First-principles data

| formula | symmetry | functional | nearest-neighbour Co–Ga distance [Å] | nearest-neighbour Ni–Ga distance [Å] | Co–Co nearest-neighbor distance [Å] |
|---|---|---|---|---|---|
| Co3Ni2Ga3 | Pm | r2SCAN | 2.43 | 2.45 | 2.47 |